According to DFT (PBE), Pb₂Si₂Ge₃C (Fmm2, no. 42) (with the lattice vectors of Sn₂Si₂Ge₃C) has an average nearest-neighbor distance of 2.210 Å and a Pb-site bond distance averaged over the first neighbor shell of 2.325 Å.

At the DFT (PBE) level, Zr₂HfSiO₈ (P-4m2, no. 115) (with the lattice vectors of HfZr₂TiO₈) shows an average nearest-neighbor distance of 2.013 Å and a ⟨dNN⟩ (Si site, 4-fold coordination) of 1.952 Å.

According to DFT (PBE), TaNbAsP (P3m1) (+2.4% shear strain between [11-20] and [0001]) has an average nearest-neighbor distance of 2.539 Å, a minimum distance from As to its nearest neighbors of 2.606 Å and a first-shell As bond distance (max.) of 2.669 Å.

At the DFT (PBEsol) level, perovskite cadmium hafnate (remark: doubtful) shows an average nearest-neighbor distance of 2.118 Å, a lattice constant b of 7.967 Å and a ⟨dNN⟩ (Hf site, 6-fold coordination) of 2.088 Å.

According to DFT (PBEsol), MoVLa₂N₄ (P-6m2, no. 187) (+3% equibiaxial strain in (0001), other strain components zero) has an average nearest-neighbor distance of 2.254 Å, a minimum distance from N to its nearest neighbors of 2.157 Å and a first-shell N bond distance (max.) of 2.612 Å.

At the r²SCAN+D3(BJ) level, Pt₂SnSe₆ (P-3m1, no. 164) (+3% equibiaxial strain in (0001), other strain components zero) shows an average nearest-neighbor distance of 2.610 Å, a minimum distance from Se to its nearest neighbors of 2.547 Å and a first-shell Se bond distance (max.) of 2.731 Å.

According to DFT (PBE), beta-pyrochlore Os₂CsO₆ (uniaxial [001] strain of +3%, laterally clamped) has an average nearest-neighbor distance of 2.083 Å, a minimum distance from Cs to its nearest neighbors of 3.211 Å and a first-shell Cs bond distance (max.) of 3.317 Å.

At the r2SCAN meta-GGA level, Nb₂SrC₂ (P2/m, no. 10) (+2% equibiaxial strain in (010), other strain components zero) shows an average nearest-neighbor distance of 2.248 Å, a minimum distance from C to its nearest neighbors of 2.030 Å and a first-shell C bond distance (max.) of 2.188 Å.

At the DFT (PBE) level, HfV3Si4 (Pmm2) (+2% biaxial strain in the (100) plane, other dimensions held) shows an average nearest-neighbor distance of 2.586 Å, a minimum distance from V to its nearest neighbors of 2.528 Å and a first-shell V bond distance (max.) of 3.161 Å.

At the DFT (PBEsol) level, AlAu (Fd-3m, no. 227) (with the lattice vectors of LiAl) shows an average nearest-neighbor distance of 2.737 Å and a ⟨dNN⟩ (Au site, 8-fold coordination) of 2.737 Å.

According to DFT (PBE), SrZrO₃ (strontium zirconium trioxide) (I4/mcm, no. 140) (with the lattice vectors of BaZrO₃) has an average nearest-neighbor distance of 2.254 Å and a ⟨dNN⟩ (Sr site, 12-fold coordination) of 3.005 Å.

At the DFT (PBE) level, CSi₃ (P-4m2, no. 115) (+6.75% shear deformation between [100] and [001]) shows an average nearest-neighbor distance of 2.046 Å, a minimum distance from Si to its nearest neighbors of 1.970 Å and a first-shell Si bond distance (max.) of 2.324 Å.

At the rev-vdW-DF2 level, hexagonal Ge2Sb2Te5 (P-3m1) (+1.8% shear strain between [11-20] and [0001]) shows an average nearest-neighbor distance of 2.990 Å, a minimum distance from Sb to its nearest neighbors of 3.005 Å and a first-shell Sb bond distance (max.) of 3.197 Å.

At the DFT-LDA level, VMnO₄ (Cmcm, no. 63) (uniaxial [100] strain of +3%, laterally clamped) shows an average nearest-neighbor distance of 1.748 Å, a minimum distance from Mn to its nearest neighbors of 1.860 Å and a first-shell Mn bond distance (max.) of 1.924 Å.

According to DFT (PBEsol), Co₂LiS₂O₂ (Cm, no. 8) (+2.4% equibiaxial strain in (001), other strain components zero) has an average nearest-neighbor distance of 1.984 Å, a minimum distance from S to its nearest neighbors of 2.190 Å and a first-shell S bond distance (max.) of 2.442 Å.

According to DFT (PBE), MoNb (Cmmm, no. 65) (+1.8% shear deformation between [010] and [001]) has an average nearest-neighbor distance of 2.781 Å, a minimum distance from Nb to its nearest neighbors of 2.781 Å and a first-shell Nb bond distance (max.) of 2.811 Å.